* H-covered Ru(0001) at a coverage of 23.8 H atoms/nm², starting from the clean surface, reaction 1/2 H2(g) → H(surface), 0.76 nm² surface cell: rev-vdW-DF2//r2SCAN+rVV10 (remark: r2SCAN+rVV10 missed its lab check) mean ΔE_rxn from zero up to this coverage -0.25 eV, average ΔE of reaction over the coverage range from 15.9 per nm² to the present coverage 0.35 eV
* H-covered Cu(111) at a coverage of 4.6 H atoms/nm², starting from the clean surface, reaction 1/2 H2(g) → H(surface), 0.66 nm² surface cell: RPBE//r2SCAN+rVV10 (remark: r2SCAN+rVV10 missed its lab check) mean ΔE_rxn from zero up to this coverage -0.07 eV, average ΔE of reaction over the coverage range from 1.5 per nm² to the present coverage -0.08 eV
* HBr-adsorbed anatase TiO₂(101) (1.7 HBr/nm², initially bare), reaction HBr(g) → HBr(surface, split or whole), 1.16 nm² surface cell: r2SCAN+rVV10 (remark: not checked against measurements) mean ΔE_rxn from zero up to this coverage -1.26 eV, average ΔE of reaction over the coverage range from 0.9 per nm² to the present coverage -1.38 eV
* initially bare Ge(100), with buckled dimers (p(2×2)), after adsorbing 12.5 Br per nm², reaction Br(g) → Br(surface), 1.28 nm² cell: RPBE//r2SCAN+rVV10 (remark: r2SCAN+rVV10 missed its lab check on metals; a rebuilt layer, which a real surface needn't reach) mean ΔE_rxn from zero up to this coverage -2.06 eV
* rearranged form of bare β-Ga2O3(010), after replacing 5.1 O per nm² by S, reaction O(surface) + 1/2 S2(g) → S(surface) + 1/2 O2(g), 1.37 nm² surface cell: HSE06//r2SCAN+rVV10 (remark: not checked against measurements) mean ΔE_rxn from zero up to this coverage 0.68 eV
* N-covered Ni(100) at a coverage of 1.0 N atoms/nm², starting from the clean surface, reaction N(g) → N(surface), 0.96 nm² surface cell: r2SCAN+rVV10 (remark: this method missed its lab check; its electronic state is in doubt) mean ΔE_rxn from zero up to this coverage -5.98 eV
* monolayer MoS2, after replacing 2.9 S per nm² by O, reaction S(surface) + 1/2 O2(g) → O(surface) + 1/2 S2(g), 1.40 nm² cell: HSE06//r2SCAN+rVV10 (remark: not checked against measurements) mean ΔE_rxn from zero up to this coverage -0.23 eV
* hydroxylated α-Al₂O₃(0001) with 15.3 bridge-bonded OH per nm², after HF adsorption of 5.8 per nm², reaction HF(g) → HF(surface, split or whole), 1.37 nm² surface cell: r2SCAN+rVV10 (remark: not checked against measurements; a rebuilt layer, which a real surface needn't reach) mean ΔE_rxn from zero up to this coverage -1.32 eV, average ΔE of reaction over the coverage range from 4.4 per nm² to the present coverage -1.23 eV